Computed values

optB86b-vdW run on rhombohedral RbMg4P2Bi (R-3m) finished: orientationally averaged effective hole mass (harmonic average) = 0.201 mₑ
HSE06+D3(BJ) run on triclinic Se4I4BrCl3 (P1) finished: orientationally averaged effective hole mass (harmonic average) = 0.788 mₑ, VRH shear modulus G = 4.41 GPa, Young's modulus E in the Hill approximation = 11.57 GPa, largest normal-mode wavenumber at the simulation cell's Brillouin-zone center = 384.6 cm⁻¹, mixing energy relative to SeICl and SeIBr in the P1 structure = 0.179 meV/atom, ν_H = 0.312
DFT-PBEsol run on Rb2PdF2Br2 (Pmm2) (remark: doubtful) finished: orientationally averaged effective hole mass (harmonic average) = 2.932 mₑ
DFT-PBEsol run on monoclinic GaAuSTe (Cc) finished: orientationally averaged effective hole mass (harmonic average) = 0.508 mₑ
GLLB-SC run on rhombohedral Zn5HgS4Te2 (R3) finished: orientationally averaged effective hole mass (harmonic average) = 0.329 mₑ
r2SCAN+D3(BJ) run on monoclinic Sb2SeS3 (Cm) finished: orientationally averaged effective hole mass (harmonic average) = 0.450 mₑ, largest normal-mode wavenumber at the simulation cell's Brillouin-zone center = 376.8 cm⁻¹, mixing energy relative to SbSe2 and SbS2 in the C2/m structure = -4.652 meV/atom
HLE17 run on cubic ZnCdK2F6 (Fm-3m) (remark: doubtful) finished: orientationally averaged effective hole mass (harmonic average) = 1.273 mₑ
MS1 run on triclinic Ga2MgTe3Se (P1) finished: orientationally averaged effective hole mass (harmonic average) = 0.401 mₑ, mixing energy relative to MgGa2Te4 and MgGa2Se4 in the I-4 structure = 8.543 meV/atom
DFT (r2SCAN) run on orthorhombic La2SeSCl2 (Pmn21) finished: orientationally averaged effective hole mass (harmonic average) = 0.758 mₑ, largest normal-mode wavenumber at the simulation cell's Brillouin-zone center = 249.9 cm⁻¹, mixing energy relative to LaSeCl and LaSCl in the Pnma structure = 5.618 meV/atom
DFT (r2SCAN) run on rhombohedral ZnFr4AsP (R3m) finished: orientationally averaged effective hole mass (harmonic average) = 1.041 mₑ, largest normal-mode wavenumber at the simulation cell's Brillouin-zone center = 388.4 cm⁻¹, mixing energy relative to Fr4ZnP2 and Fr4ZnAs2 in the R-3m structure = 0.547 meV/atom
mBEEF run on rhombohedral Ga2Zn2O5 (R3m) finished: orientationally averaged effective hole mass (harmonic average) = 1.344 mₑ
TASK run on hexagonal sodium zinc antimonide (NaZnSb) (P-6m2) (remark: doubtful) finished: orientationally averaged effective hole mass (harmonic average) = 0.510 mₑ
DFT (r2SCAN) run on tetragonal Zn2SbBr (I-42d) (remark: doubtful) finished: orientationally averaged effective hole mass (harmonic average) = 3.900 mₑ
optB86b-vdW run on ScTaN2O (Ima2) finished: orientationally averaged effective hole mass (harmonic average) = 0.395 mₑ
DFT (LDA) run on BiSbS2Te (Cm) (remark: doubtful) finished: orientationally averaged effective hole mass (harmonic average) = 0.205 mₑ
DFT (r2SCAN) run on tetragonal Al3CuAs2S2 (P-4m2) finished: orientationally averaged effective hole mass (harmonic average) = 0.592 mₑ